PBEsol on r2SCAN geometries run on single Mg interstitial in amorphous SiOₓ, x = 1.5, charge +2, Fermi level at mid-gap, mean over cells' lowest sites (remark: not checked against measurements; the glass is a bond-switching model; the glass settled further in some cells) finished: solution energy referenced to bulk Mg = 1.59 eV, E_sol vs. isolated Mg atom = -0.12 eV
r2SCAN with semicore states run on non-crystalline In–Ga–Zn oxide with [In]:[Ga]:[Zn] = 2:1:3, Zn atom (bonded to 4 O at 1.87 to 2.16 Å), defect-free, quenched sample 1 (remark: such values missed their lab check; a learned potential made the glass) finished: QCC C_Q for Zn-67 = -34.9 MHz
B3LYP-D4/C-PCM run on second transition state in the aqueous cleavage of the Sb-O bond of Sb(OH)2-OSb(OH)2 (a cluster model of the native oxide of a III-V compound of Sb) by F⁻, 3 further explicit waters, etchant at 1 mol/L, associative path; at this point: 2 H transfers finished: d(Sb–O) for the bond to the leaving group = 2.479 angstrom, magnitude of the imaginary frequency ν‡ = 874 cm^-1
ωB97M-V//ωB97X-D3(BJ) run on Si(CF3)3(g) dissociating to Si(CF3)2(g) and CF3(g) (remark: not checked against measurements) finished: bond dissociation energy at 0 K = 2.23 eV
a collision-limit estimate on ωB97M(2)//PBE0-D3(BJ) run on gas-phase reaction P(iBu)Cl2 → PCl2 + iBu (remark: not checked against measurements) finished: log10 k∞ (s⁻¹), upper bound, 200 °C = -12.8, log10 k∞ (s⁻¹), upper bound, 300 °C = -7.0, log10 k∞ (s⁻¹), upper bound, 400 °C = -3.0
r2SCAN on HSE06 geometries run on monoclinic ZrO2, vacancy–vacancy complex (V(O)–V(Zr)), charge -3, spin 1/2, on the O site with 3 Zr at a mean 2.09 Å, about C1 symmetry, nucleus: Zr with 6 O at 2.05 to 2.27 Å, 3.43 Å from the atom with the most spin (remark: hardly checked against measurements for such a metal; the orbital term is left out, and may be large; the isotropic part lacks core polarization; in a test radical the isotropic part was over 25% off the all-electron value) finished: ⁹¹Zr dipolar hyperfine term T (A∥ = a_iso + 2T) = -11.7 MHz
LAK on r2SCAN geometries run on non-crystalline In–Ga–Zn oxide with [In]:[Ga]:[Zn] = 1:2:1, O atom (bonded to 3 In and 1 Zn at 2.10 to 2.20 Å), defect-free, quenched sample 3 (remark: such values missed their lab check; a learned potential made the glass) finished: oxygen-17 quadrupolar coupling C_Q = -2.72 MHz
r2SCAN with half a core hole run on reduced-density amorphous InGaZnO4 (ρ = 5.53 g cm⁻³), O atom (neighbours Ga at 1.84 Å (which has 4 O), In at 2.09 Å (5 O), In at 2.10 Å (4 O)), defect-free, quenched sample 3, 1 eV broadening, energy scale calibrated to ZnO's measured peak (remark: such values missed their lab check; a learned potential made the glass) finished: oxygen K-edge XAS onset (0.25 Mb cross-section threshold) = 532.10 eV, E_centroid (O K-edge XAS, 528–548 eV) = 538.53 eV, O K-edge XAS peak position (only peak) = 536.9 eV
r2SCAN run on O vacancy near the amorphous Al2O3/amorphous InGaZnO4 interface, 2.4 Å into the amorphous InGaZnO4 from interface 1, total charge 0, reaction: the O vacancy + H2 → 2 H on its cations (remark: one path at one site in one model; the H2 is bound to the site; may include a change elsewhere in the stack; the start is hardly a minimum; the reactants have a lower arrangement; not checked against measurements) finished: EIS relative to neutral site + H2(g) = 1.04 eV
B2GP-PLYP-D3(BJ)//ωB97X-D3(BJ) run on PdBr⁻ formation by electron attachment to gas-phase PdBr2 with loss of a neutral bromine atom (remark: not checked against measurements) finished: thermodynamic energy threshold E_thr at 0 K = -0.29 eV
r2SCAN+rVV10 run on a shorted capacitor of polar (Pca21) Hf0.5Zr0.5O2 (001) between W(110) electrodes, 8 cation planes thick, ordered alloy, at +2% biaxial strain, bcc W strained to fit the film, abrupt single-domain model, polarization counted from cubic fluorite, planes counted from the interface that the polarization points away from (remark: not checked against measurements) finished: average Bader charge of the cations in cation plane 1 = 2.43 e, average Bader charge of the cations in cation plane 2 = 2.67 e, average Bader charge of the cations in cation plane 3 = 2.67 e, average Bader charge of the cations in cation plane 4 = 2.67 e, average Bader charge of the cations in cation plane 5 = 2.67 e, average Bader charge of the cations in cation plane 6 = 2.67 e
PBEsol run on a 2-atom Mo cluster on Si(111), with one CH3 on each top Si atom, lowest form found, unreacted with the surface (remark: the same calculation in r2SCAN+rVV10 missed its lab check; rests on an intact structure that is metastable against reacting with the surface) finished: formation energy per metal atom (reference: bulk metal) = 4.70 eV, per-atom atomization energy of the supported cluster, to free atoms and the bare surface = 2.42 eV